First-principles data

Formula; Case; Theory; Remark; Result
bare monoclinic HfO2(-111); ordered monolayer of the thiol C2H6S (R-SH → RS* + H*, R = ethyl, H* on a surface anion), 4.58 molecules per nm², 2 per cell; optB88-vdW on rev-vdW-DF2 geometries; "not checked against measurements; protons moved, so the layer isn't quite the equation's product"; reaction energy per molecule (from the uncoated surface and the gas, negative if favourable) -1.39 eV
bare Co(0001); ordered monolayer of the amine C6H7N (R-NH2 → RNH2*, R = phenyl), 3.81 molecules per nm², 2 per cell; rev-vdW-DF2; not checked against measurements; "reaction energy per molecule (from the uncoated surface and the gas, negative if favourable) -1.06 eV; reaction energy per area (from the uncoated surface and the gas, negative if favourable) -4.0 eV/nm²; work function of the uncoated surface 5.23 eV"
bare Cu(111); ordered monolayer of the phosphonic acid C18H39O3P (R-PO(OH)2 → RPO3H* + ½ H2, R = octadecyl), 5.21 molecules per nm², 2 per cell; optB88-vdW on rev-vdW-DF2 geometries; not checked against measurements; reaction energy per molecule (from the uncoated surface and the gas, negative if favourable) -3.54 eV
pristine Mo(110); ordered monolayer of the amine C12H27N (R-NH2 → RNH2*, R = dodecyl), 3.58 molecules/nm², 1 per cell; r2SCAN+rVV10 on rev-vdW-DF2 geometries; not checked against measurements; "reaction energy per molecule (from the uncoated surface and the gas, negative if favourable) -2.17 eV; work function of the uncoated surface 4.76 eV"
clean α-Al₂O₃(0001) surface; ordered monolayer of the carboxylic acid C12H24O3 (R-COOH → RCOO* + H*, R = 11-hydroxyundecyl, H* on a surface anion), 3.41 molecules/nm², 2 per cell; rev-vdW-DF2; not checked against measurements; "reaction energy per molecule (from the uncoated surface and the gas, negative if favourable) -3.23 eV; reaction energy per area (from the uncoated surface and the gas, negative if favourable) -11.0 eV/nm²"
clean Cu₂O(111); ordered monolayer of the amine C6H7N (R-NH2 → RNH2*, R = phenyl), 4.84 molecules/nm², 3 per cell; rev-vdW-DF2; "not checked against measurements; a non-stoichiometric surface may be more stable; not every molecule is bonded to the surface; includes a rearrangement of the surface"; "reaction energy per molecule (from the uncoated surface and the gas, negative if favourable) -1.32 eV; reaction energy per area (from the uncoated surface and the gas, negative if favourable) -6.4 eV/nm²"
pristine W(110); ordered monolayer of the sulfonic acid C6H6O3S (R-SO3H → RSO3* + ½ H2, R = phenyl), 4.04 molecules/nm², 2 per cell; rev-vdW-DF2; not checked against measurements; "reaction energy per molecule (from the uncoated surface and the gas, negative if favourable) -2.79 eV; reaction energy per area (from the uncoated surface and the gas, negative if favourable) -11.3 eV/nm²; work function of the uncoated surface 5.10 eV"
pristine Ta(110); ordered monolayer of the thiol C6H6S (R-SH → RS* + ½ H2, R = phenyl), 5.21 molecules/nm², 2 per cell; rev-vdW-DF2; not checked against measurements; "reaction energy per molecule (from the uncoated surface and the gas, negative if favourable) -2.90 eV; reaction energy per area (from the uncoated surface and the gas, negative if favourable) -15.1 eV/nm²; work function of the uncoated surface 5.01 eV"
pristine Ag(111); ordered monolayer of the thiol C11H24S (R-SH → RS* + ½ H2, R = undecyl), 4.63 molecules/nm², 1 per cell; BEEF-vdW on rev-vdW-DF2 geometries; "not checked against measurements; without the metal adatoms that real thiolates bind"; reaction energy per molecule (from the uncoated surface and the gas, negative if favourable) -0.98 eV
H/Si(100)-(2×1) (1 H on each dimer atom); ordered monolayer of the alkene C13H24 (Si-H* + R-CH=CH2 → Si-CH2CH2R*, R = undec-10-enyl), 3.38 molecules/nm², 2 per cell; rev-vdW-DF2; not checked against measurements; "reaction energy per molecule (from the uncoated surface and the gas, negative if favourable) -2.27 eV; reaction energy per area (from the uncoated surface and the gas, negative if favourable) -7.7 eV/nm²"
bare anatase TiO2(101); ordered monolayer of the phosphonic acid C11H25O4P (R-PO(OH)2 → RPO3H* + H*, R = 11-hydroxyundecyl, H* on a surface anion), 3.45 molecules per nm², 2 per cell; BEEF-vdW on rev-vdW-DF2 geometries; not checked against measurements; reaction energy per molecule (from the uncoated surface and the gas, negative if favourable) -2.42 eV
silanol-terminated (101) alpha-cristobalite SiO₂ with 4.9 Q³ Si-OH sites per nm²; ordered monolayer of the silanetriol C10H7F17O3Si (O-H* + R-Si(OH)3 → O-Si(OH)2R* + H2O, R = 1H,1H,2H,2H-perfluorodecyl), 2.45 molecules/nm², 1 per cell; BEEF-vdW on rev-vdW-DF2 geometries; "not checked against measurements; the silanes aren't cross-linked"; reaction energy per molecule (from the uncoated surface and the gas, negative if favourable) -1.41 eV